Calculated properties

Within HSE06 on r2SCAN+rVV10 geometries, Ca-doped tetragonal (P42/nmc) HfO2 with Ca on 3.12% of cation sites and compensating vacancies on 1.56% of O sites (clamped to the polar phase's (111) plane at -1% biaxial strain, in its own lowest orientation, one quasi-random Hf31CaO63 cell) (remark: not checked against measurements; the tetragonal cell is distorted, and is tetragonal only on average) is found to have a calculated band-gap energy (counting any defect levels) of 5.94 eV.
Within rev-vdW-DF2, 4-layer WS2 with AbA BcB CaC BcB stacking (sites lettered from the bottom, anions in capitals) (remark: not checked against measurements) is found to have a calculated band-gap energy of 1.12 eV.
an antiparallel-stacked heterobilayer of ZrSe2 atop GaSe with the stacking sequence AbbA BaC (sites lettered from the bottom, anions in capitals, strained to a common lattice) was studied in HSE06 on r2SCAN+rVV10 geometries (remark: not checked against measurements), where its calculated band-gap energy equals 1.10 eV.
tetragonal (P42/nmc) HfO2 with uncompensated vacancies on 3.12% of the O sites (clamped to the polar phase's (111) plane at 0% biaxial strain, in its own lowest orientation, Hf32O62 cell) was studied in HSE06 on r2SCAN+rVV10 geometries (remark: not checked against measurements), where its calculated band-gap energy (counting any defect levels) equals 1.98 eV.
a (110) superlattice of rutile TiO2 and HfO2 (1 and 1 cation planes in turn, stress-free, space group Pm) was studied in DD-PBE0 on r2SCAN+rVV10 geometries (remark: not checked against measurements), where its calculated band-gap energy equals 4.04 eV.
antipolar Pbca-ZrO2 with 6.25% O-site vacancies that are not charge-compensated (stress-free, Zr32O60 cell) was studied in DFT (LDA) (remark: not checked against measurements), where its calculated band-gap energy (counting any defect levels) equals 0.95 eV.
Within DFT (LDA), antipolar orthorhombic Pbca ZrO2 with cation fractions of 6.25% gallium and 6.25% niobium (stress-free, one quasi-random Zr28Ga2Nb2O64 cell) (remark: not checked against measurements) is found to have a calculated band-gap energy (counting any defect levels) of 3.17 eV.
Within HSE06 on r2SCAN+rVV10 geometries, wurtzite AlN with Ca on 12.5% of the cation sites and Hf on 12.5% of the cation sites (stress-free, one quasi-random Al36Ca6Hf6N48 cell, lowest unconstrained path found for polarization reversal in 48 formula units) is found to have a calculated band-gap energy (at the transition state) of 3.35 eV.
wurtzite-type AlN with indium substituted on 8.33% of the cation sites ((0001) film at +2% biaxial strain, one quasi-random Al44In4N48 cell) was studied in DFT-r2SCAN (remark: the same calculation in HSE06 missed its lab check), where its calculated band-gap energy (counting any defect levels) equals 3.69 eV.
polar orthorhombic (space group No. 29) Hf0.5Zr0.5O2 co-substituted with La (6.25% of cation sites) and Sc (6.25% of cation sites) plus compensating O-site vacancies (3.12% of O sites) (stress-free, one quasi-random Hf14Zr14La2Sc2O62 cell, lowest unconstrained path found for polarization reversal in 32 formula units) was studied in HSE06 on r2SCAN+rVV10 geometries (remark: the polar phase is strongly distorted), where its calculated band-gap energy (at the transition state) equals 4.79 eV.
perovskite-phase SrTiO3 with Hf occupying 1 of the Ti sites in 4 formula units ((001) film at -2% biaxial strain, space group P4) was studied in DD-PBE0 on r2SCAN+rVV10 geometries (remark: not checked against measurements; for one orientation of the dopants), where its calculated band-gap energy equals 3.76 eV.
Within HSE06 on r2SCAN+rVV10 geometries, AlN:Mg,Ta (25 and 12.5 cat%, respectively), layered hexagonal structure with the layers fixed flat (stress-free, one quasi-random Al30Mg12Ta6N48 cell) (remark: this method missed its lab check) is found to have a calculated band-gap energy (counting any defect levels) of 1.99 eV.
Within DFT-r2SCAN, polar orthorhombic (Pca21) Hf0.5Zr0.5O2 with Ge on 6.25% of the cation sites (clamped to the polar phase's (001) plane at -2% biaxial strain, in its own lowest orientation, one quasi-random Hf15Zr15Ge2O64 cell) (remark: not checked against measurements) is found to have a calculated band-gap energy (counting any defect levels) of 4.37 eV.
Within DFT-r2SCAN, Mg-substituted Pbca HfO2 (antipolar orthorhombic), Mg/(all cations) = 3.12%, compensating O vacancy site fraction = 1.56% (clamped to the polar phase's (111) plane at +1% biaxial strain, in its own lowest orientation, one quasi-random Hf31MgO63 cell) (remark: not checked against measurements) is found to have a calculated band-gap energy (counting any defect levels) of 4.38 eV.
polar orthorhombic (space group No. 29) Hf0.5Zr0.5O2 co-substituted with Gd (6.25% of cation sites) and Ge (3.12% of cation sites) plus compensating O-site vacancies (1.56% of O sites) (stress-free, one quasi-random Zr15Hf14Gd2GeO63 cell, uniform polarization reversal with oxygen crossing the cation planes, through Pbcm) was studied in HSE06 on r2SCAN+rVV10 geometries (remark: 4f levels left out), where its calculated band-gap energy (at the transition state) equals 5.02 eV.
antipolar orthorhombic (Pbca) Hf0.5Zr0.5O2 with Al on 6.25% of the cation sites and compensating vacancies on 1.56% of the O sites (clamped to the polar phase's (001) plane at +3% biaxial strain, in its own lowest orientation, one quasi-random Hf15Zr15Al2O63 cell) was studied in HSE06 on r2SCAN+rVV10 geometries (remark: not checked against measurements), where its calculated band-gap energy (counting any defect levels) equals 5.23 eV.
TiO2 crystallized in the anatase phase ((100) film at -1% biaxial strain, space group Imma) was studied in DD-PBE0 on r2SCAN+rVV10 geometries (remark: not checked against measurements), where its calculated band-gap energy equals 3.48 eV.
Within DFT-HSE06, Hf0.5Zr0.5O2 (polar orthorhombic, No. 29) doped with La and P on 6.25% and 6.25% of the cation sites respectively (stress-free, one quasi-random Hf14Zr14La2P2O64 cell) (remark: not checked against measurements; the polar phase is strongly distorted; a more distorted form of the stress-free polar phase is lower) is found to have a calculated band-gap energy (counting any defect levels) of 5.36 eV.
wurtzite-type GaN with indium substituted on 8.33% of the cation sites ((0001) film at 0% biaxial strain, one quasi-random Ga44In4N48 cell) was studied in DFT-PBEsol (remark: the same calculation in HSE06 missed its lab check), where its calculated band-gap energy (counting any defect levels) equals 1.60 eV.
wurtzite GaN with Zn on 18.8% of the cation sites and compensating vacancies on 6.25% of the N sites (stress-free, one quasi-random Ga39Zn9N45 cell) was studied in HSE06 on r2SCAN+rVV10 geometries (remark: this method missed its lab check), where its calculated band-gap energy (counting any defect levels) equals 1.55 eV.
Ca-Ta co-doped wurtzite GaN with 16.7% Ca and 8.33% Ta on the cation sites (stress-free, one quasi-random Ga36Ca8Ta4N48 cell, lowest unconstrained path found for polarization reversal in 48 formula units) was studied in HSE06 on r2SCAN+rVV10 geometries, where its calculated band-gap energy (at the transition state) equals 2.45 eV.
tetragonal HfO2:Ce (P42/nmc, Ce at 37.5% of cations) (stress-free, one quasi-random Hf20Ce12O64 cell) was studied in HSE06 on r2SCAN+rVV10 geometries (remark: not checked against measurements; the tetragonal cell is distorted, and is tetragonal only on average), where its calculated band-gap energy (counting any defect levels) equals 3.73 eV.
Within HSE06 on r2SCAN+rVV10 geometries, lanthanum-doped HfO2 in the polar Pca2_1 phase, La on 6.25% of cation sites with compensating V_O on 1.56% of O sites ((001) film at -2% biaxial strain, one quasi-random Hf30La2O63 cell) (remark: not checked against measurements) is found to have a calculated band-gap energy (counting any defect levels) of 5.13 eV.
Within HSE06 on r2SCAN+rVV10 geometries, polar orthorhombic (Pca21) ZrO2 with Gd on 3.12% of the cation sites and Nb on 3.12% of the cation sites (stress-free, one quasi-random Zr30GdNbO64 cell, uniform polarization reversal with oxygen crossing the cation planes, through Pbcm) (remark: 4f levels left out) is found to have a calculated band-gap energy (at the transition state) of 4.80 eV.